At the r²SCAN+rVV10 level, Sr2Al2Br (R-3m) shows a mean atomic volume of 29.9 Å³ per atom.

At the r²SCAN level, TcSeS (F-43m) shows a mean atomic volume of 19.0 Å³ per atom.

According to r²SCAN, FeNi9Si2 (P4/mmm) has a mean atomic volume of 10.6 Å³ per atom.

At the r²SCAN+U level, Li3MnNbO6 (C2) shows a mean atomic volume of 9.8 Å³ per atom.

At the r²SCAN+rVV10 level, CrVTe4 (C2/m) shows a mean atomic volume of 25.9 Å³ per atom.

According to r²SCAN, Zr6PtSb2 (P-62m) has a mean atomic volume of 22.0 Å³ per atom.

At the r²SCAN level, Ta2CP (P63/mmc) shows a mean atomic volume of 13.5 Å³ per atom.

At the r²SCAN level, TaRuGe (Ima2) shows a mean atomic volume of 15.2 Å³ per atom.

According to r²SCAN+rVV10, CsIn2AcI6 (R3) has a mean atomic volume of 50.2 Å³ per atom.

At the r²SCAN+U+rVV10 level, RbKNiBr4 (P21/m) shows a mean atomic volume of 32.5 Å³ per atom.

At the r²SCAN level, PbCrPaO6 (P312) shows a mean atomic volume of 12.9 Å³ per atom.

At the r²SCAN+U level, KCeIn2Br6 (R3) shows a mean atomic volume of 39.7 Å³ per atom.

At the r²SCAN level, PrCo2Ge2 (I4/mmm) shows a mean atomic volume of 16.9 Å³ per atom.

At the r²SCAN level, Pt5SiBi (P4/mmm) shows a mean atomic volume of 16.8 Å³ per atom.

According to r²SCAN, Ba8MgGa2 (Imm2) has a mean atomic volume of 45.7 Å³ per atom.

According to r²SCAN+rVV10, FrAg3O2 (P-3m1) has a mean atomic volume of 24.0 Å³ per atom.

According to r²SCAN, Ca2GaSi2 (C2/m) has a mean atomic volume of 22.4 Å³ per atom.

At the r²SCAN+rVV10 level, KPb2AcCl8 (Pmmm) shows a mean atomic volume of 29.2 Å³ per atom.

At the r²SCAN level, Yb2Pt(BO3)2 (P-1) shows a mean atomic volume of 12.2 Å³ per atom.

At the r²SCAN+U level, MgTi3V5O16 (P1) shows a mean atomic volume of 10.9 Å³ per atom.

According to r²SCAN+rVV10, Na2CaPuSe4 (P2/m) has a mean atomic volume of 25.7 Å³ per atom.

According to r²SCAN+rVV10, Na2PuAgSb2 (Pmc21) has a mean atomic volume of 26.2 Å³ per atom.

At the r²SCAN+rVV10 level, Ba5Ge2Te2 (Cmce) shows a mean atomic volume of 38.1 Å³ per atom.

According to r²SCAN, CaMg6Ga2 (P4/mmm) has a mean atomic volume of 22.7 Å³ per atom.